Calculated properties

## BeZn4S5 (R3m, No. 160)
HSE06 results
theoretical direct band gap: 3.728 eV

## SnReTe4 (P2/m, No. 10)
r2SCAN+rVV10 results
theoretical energy band gap: 0.00 eV

## Rh5Co (Cmmm, No. 65)
PBEsol+DMFT results
theoretical energy band gap: 0.00 eV

## InAl6P7 (R3m, No. 160), +2% uniaxial deformation along [11-20], cell otherwise fixed
SevenNet-l3i5 (machine-learned potential) results
elastic strain energy: 3.573 meV atom⁻¹
uniaxial stress (tension positive): 2.624 GPa

## Hg2Zn3Se3Te2 (Cm, No. 8)
MACE-MPA-0 (machine-learned potential) results
E_f: -0.43 eV per atom

## Ca3Au2AgAl3 (P-62m, No. 189)
PET-OMAD-S (machine-learned potential) results
c44: 36.81 GPa
isotropic Poisson ratio (VRH): 0.305
polycrystalline longitudinal sound velocity: 4.113 km/s
polycrystalline transverse sound velocity: 2.177 km/s
θD from elastic constants: 262.9 K

## Ir4Pt6Ni2CuAu3 (P1, No. 1), at 1.5 gigapascals
BEEF-vdW results
density of states within about 0.4 eV of the Fermi energy: 1.235 states/eV per atom

## KCO2H (Cmcm, No. 63), (100) plane strained biaxially by +1%
optPBE-vdW results
directional harmonic mean hole mass ⟨1/mh*⟩⁻¹: 2.839 mₑ
elastic strain energy: 0.078 meV atom⁻¹
mean in-plane stress (negative in compression): 0.329 GPa

## In2Ga2STe5 (Cm, No. 8)
PET-OMAD-S (machine-learned potential) results
E_f: -0.29 eV per atom

## Fe2Rh3Ge (P-3m1)
r2SCAN results
remark: doubtful: two programs disagree under PBEsol
reflectance at 589 nm: 54.29 %
RI at 589 nm: 3.772
k (589 nm): 3.200
k (193 nm): 1.891

## inverse perovskite Ti3AlN, (111) plane strained biaxially by +3%
r2SCAN results
mean in-plane stress (negative in compression): 6.677 GPa

## Ni2Cu3 (Immm)
SevenNet-l3i5 (machine-learned potential) results
wavenumber of the lowest-lying optical phonon at the Brillouin zone centre (negative if imaginary): 87.96 cm^-1

## Pt2Ni3Sn4 (P3m1, No. 156)
LDA results
E_f: -0.42 eV per atom

## SnSSe (Pccm)
r2SCAN+D3(BJ) results
E_f: -0.39 eV per atom

## Au2PbSb (P4/mmm), on the lattice of Au2SnSb
LDA results
density of states within about 0.2 eV of the Fermi energy: 0.432 states/eV per atom
⟨vF⟩: 11.40 10⁵ m/s

## NiCu4 (P42/m, No. 84), at 8 gigapascals
PBEsol results
density of states within about 0.4 eV of the Fermi energy: 0.473 states/eV per atom